Simulation summary

AuV$_{8}$ (I4/mmm), -1% biaxial strain in the (001) plane
functional: PBEsol
lowest Γ-point phonon frequency excluding acoustic modes (imaginary reported as negative): 123.2 1/cm

AgAuInPd (P4$_{2}$/mmc)
functional: PBEsol
lowest Γ-point phonon frequency excluding acoustic modes (imaginary reported as negative): 64.23 1/cm
ρ$_{ab}$ (phonon-limited, 300 K): 7.454 μΩ cm
phonon-limited electrical resistivity ρ$_{c}$ at 300 K: 7.794 μΩ cm
λ$_{ep}$: 0.298
electronic mean free path at T = 300 K: 12.93 nm

Ca$_{2}$CdNSb (P4/mmm), on the lattice of Ca2ZnNSb
functional: r2SCAN
lowest Γ-point phonon frequency excluding acoustic modes (imaginary reported as negative): -62.44 1/cm

wurtzite CdS, -1% uniaxial strain along [0001]
functional: AM05
lowest Γ-point phonon frequency excluding acoustic modes (imaginary reported as negative): 45.83 1/cm

CrSi2-type Ge$_{2}$Ta
functional: SevenNet-0 (machine-learned potential)
lowest Γ-point phonon frequency excluding acoustic modes (imaginary reported as negative): 66.01 1/cm

Ga$_{3}$PSb$_{2}$ (P3m1)
functional: HSE06
lowest Γ-point phonon frequency excluding acoustic modes (imaginary reported as negative): 45.14 1/cm

IrSi$_{2}$Ti$_{2}$ (P4/mbm)
functional: PBEsol
lowest Γ-point phonon frequency excluding acoustic modes (imaginary reported as negative): 82.61 1/cm

D022 Pd$_{3}$V, +2% biaxial strain in the (001) plane, other dimensions held
functional: MACE-MPA-0 (machine-learned potential)
lowest Γ-point phonon frequency excluding acoustic modes (imaginary reported as negative): 89.10 1/cm

ZnSnS3 (R-3)
functional: r²SCAN+D3(BJ)
lowest Γ-point phonon frequency excluding acoustic modes (imaginary reported as negative): 72.55 1/cm

SnGe (Imm2), +1.12% shear strain between [010] and [100]
functional: GFN1-xTB (tight binding)
lowest Γ-point phonon frequency excluding acoustic modes (imaginary reported as negative): 25.58 1/cm

Rh2O3(II)-type In$_{2}$O$_{3}$, +1.5% biaxial strain in the (001) plane
functional: r2SCAN
lowest Γ-point phonon frequency excluding acoustic modes (imaginary reported as negative): 97.62 1/cm
mean clamped-ion dielectric constant: 4.772
mean long-wavelength refractive index: 2.184
experiment: unstrained In2O3 (Ia-3): refractive index = 1.95 (at 1250 nm); unstrained In2O3 (bixbyite, Ia-3): electronic permittivity = 4.6

BiTl$_{4}$ (P$\bar{3}$m1)
functional: HSE06
lowest Γ-point phonon frequency excluding acoustic modes (imaginary reported as negative): 19.63 1/cm